First-principles data

At the r2SCAN meta-GGA level, the Be_Ga-Si_Ga associate in zinc-blende GaAs (charge 0, Cs symmetry, local vibrational mode: the 5th highest of 6) shows a harmonic wavenumber of 369 cm-1 and a harmonic frequency with the defect's ²⁸Si replaced by ³⁰Si of 359 cm-1.